Ga5AlP6 (Pmm2), neutral Al-on-P antisite (site 2 of 4), 24-atom cell; HSE06 hybrid DFT (remark: doubtful: the moment doesn't fit the electron count, so bands are partly filled on this k-mesh); theoretical largest E_g near the Fermi energy: 0.280 eV; theoretical energy separation between the highest filled and lowest empty states: 0.000 eV; net spin magnetic moment per cell: 1.5 μ_B; max. atomic spin moment m_s: 0.124 μ_B